Task: estimate the PET-MAD-S 1.6 (machine-learned potential) result for cubic SnSi₇ (P4̄3m, No. 215).
Answer: energy of mixing from Si and Sn in the Fd-3m structure 81.92 meV/atom